Calculated properties

crystal & space group & case & functional & remark & result \\
\hline
CdGePAs & R3m & (11-20) surface, 8.1 Å film & DFT (PBEsol) & - & mean nearest-neighbour distance 2.407 Å; slab thickness between the outermost nuclei 7.415 Å; minimum nearest-neighbour distance 2.335 Å \\
In2NAs (100) surface & Pmn2_1 & slab thickness = 7.8 Å & r2SCAN meta-GGA & - & mean nearest-neighbour distance 2.230 Å; slab thickness between the outermost nuclei 7.163 Å; minimum nearest-neighbour distance 2.067 Å \\
ordered ZnS0.5Se0.5 (10-10) surface & P6_3mc & slab thickness = 6.8 Å & DFT (PBE) & - & mean nearest-neighbour distance 2.318 Å; slab thickness between the outermost nuclei 6.007 Å; minimum nearest-neighbour distance 2.203 Å \\
InGa3Te2SeS & - & sheet & DFT (PBE) & - & mean nearest-neighbour distance 2.534 Å; distance between the outermost atomic planes 5.440 Å; a-axis lattice constant 3.992 Å; b 6.897 Å; average nearest-neighbor distance around In (CN = 4) 2.709 Å; average nearest-neighbor distance around Ga (CN = 4) 2.568 Å \\
famatinite-type Cu3SbSe4 (100) surface & - & slab thickness = 14.1 Å & r2SCAN meta-GGA & doubtful: the cell's symmetry or starting geometry may have kept it from a lower structure & mean nearest-neighbour distance 2.385 Å; slab thickness between the outermost nuclei 13.58 Å; minimum nearest-neighbour distance 2.284 Å \\
titanium tin oxide TiSnO4 & I-4m2 & (100) slab, slab thickness = 3.8 Å & DFT-LDA & - & mean nearest-neighbour distance 1.888 Å; slab thickness between the outermost nuclei 3.010 Å; minimum nearest-neighbour distance 1.768 Å \\
Sc2AlN3 & I4/mmm & (001) surface, 19.6 Å film & DFT (PBE) & - & mean nearest-neighbour distance 2.084 Å; slab thickness between the outermost nuclei 17.22 Å; minimum nearest-neighbour distance 2.039 Å \\
hexagonal close-packed Zn (0001) surface & - & slab thickness = 12.3 Å & DFT (PBE) & - & mean nearest-neighbour distance 2.656 Å; slab thickness between the outermost nuclei 9.599 Å; minimum nearest-neighbour distance 2.656 Å \\
intermetallic NiCu3 (110) surface & Pmmm & slab thickness = 8.2 Å & DFT (PBEsol) & - & mean nearest-neighbour distance 2.465 Å; slab thickness between the outermost nuclei 6.166 Å; minimum nearest-neighbour distance 2.424 Å \\
rutile VO2 & P42/mnm & (100) surface, 6.9 Å film & DFT (PBE) & - & mean nearest-neighbour distance 1.840 Å; slab thickness between the outermost nuclei 6.531 Å; minimum nearest-neighbour distance 1.785 Å \\
indium antimonide InSb & - & slab model of the (110) surface, thickness ≈ 9 Å, As substituted for the outermost Sb & DFT (PBE) & - & mean nearest-neighbour distance 2.739 Å; distance between the outermost atomic planes 7.119 Å; distance from a substituted site to the nearest host atom in the film 2.684 Å \\
ferroelectric LiNbO3 & R3c & (11-20) surface, 5.1 Å film & DFT (PBEsol) & - & mean nearest-neighbour distance 1.853 Å; slab thickness between the outermost nuclei 4.733 Å; minimum nearest-neighbour distance 1.785 Å \\
AgGaSeTe (11-20) surface & P3m1 & slab thickness = 7.7 Å & DFT (PBEsol) & - & mean nearest-neighbour distance 2.491 Å; slab thickness between the outermost nuclei 7.886 Å; minimum nearest-neighbour distance 2.444 Å \\
CaCN2 (11-20) surface & R-3m & slab thickness = 5.6 Å & r2SCAN meta-GGA & - & mean nearest-neighbour distance 1.509 Å; slab thickness between the outermost nuclei 3.539 Å; minimum nearest-neighbour distance 1.226 Å \\
NbO & Pm-3m & (110) surface, 16.8 Å film & DFT (PBEsol) & - & mean nearest-neighbour distance 2.072 Å; slab thickness between the outermost nuclei 14.88 Å; minimum nearest-neighbour distance 2.021 Å \\
Cu & - & slab model of the (111) surface, thickness ≈ 8 Å, Pd substituted for the outermost Cu & DFT (PBEsol) & - & mean nearest-neighbour distance 2.521 Å; distance between the outermost atomic planes 6.431 Å; distance from a substituted site to the nearest host atom in the film 2.627 Å \\
chalcopyrite BeSiN2 & I-42d & (110) surface, 8.6 Å film & DFT (PBE) & - & mean nearest-neighbour distance 1.711 Å; slab thickness between the outermost nuclei 7.326 Å; minimum nearest-neighbour distance 1.616 Å \\
lead tin oxide PbSnO2 & P4/nmm & isolated sheet, layer number N = 1 & PBE+D3(BJ) & - & mean nearest-neighbour distance 2.281 Å; distance between the outermost atomic planes 2.407 Å; a-axis lattice constant 3.907 Å \\
lithium lutetium bismuth sulfide Li2LuBiS4 & C2/m & (010) slab, slab thickness = 7.7 Å & DFT (PBEsol) & - & mean nearest-neighbour distance 2.466 Å; slab thickness between the outermost nuclei 5.978 Å; minimum nearest-neighbour distance 2.395 Å \\
intermetallic CoPdNi2 (010) surface & C2/m & slab thickness = 3.9 Å & DFT (PBE) & - & mean nearest-neighbour distance 2.398 Å; slab thickness between the outermost nuclei 2.724 Å; minimum nearest-neighbour distance 2.244 Å \\
zirconium titanium niobium nitride ZrTiNbN3 & Imm2 & (010) slab, slab thickness = 8.9 Å & DFT (PBE) & - & mean nearest-neighbour distance 2.142 Å; slab thickness between the outermost nuclei 6.840 Å; minimum nearest-neighbour distance 2.084 Å \\
Hf2Nb3 & Fmmm & (010) surface, 7.4 Å film & DFT (PBE) & - & mean nearest-neighbour distance 2.827 Å; slab thickness between the outermost nuclei 4.999 Å; minimum nearest-neighbour distance 2.725 Å \\
intermetallic CuIn2 (010) surface & C2/m & slab thickness = 8.6 Å & DFT (PBEsol) & - & mean nearest-neighbour distance 2.601 Å; slab thickness between the outermost nuclei 6.765 Å; minimum nearest-neighbour distance 2.527 Å \\
CuInO2 & R3m & (11-20) surface, 3.5 Å film & DFT (PBE) & - & mean nearest-neighbour distance 1.955 Å; slab thickness between the outermost nuclei 2.143 Å; minimum nearest-neighbour distance 1.869 Å \\